[r2SCAN+rVV10] HfF4(100), ligand transfer F* + AlH(CH3)2 → H* + AlF(CH3)2, which hands H to a top Hf atom (originally bonded to 6 F), 1.52 nm² cell: Bader atomic charge of the reacting hafnium atom in the transition-state structure = 2.80 e, Bader atomic charge of the reacting fluorine atom in the transition-state structure = -0.86 e, Bader atomic charge of the reacting aluminum atom in the transition-state structure = 2.40 e, Bader atomic charge of the reacting hydrogen atom in the transition-state structure = -0.55 e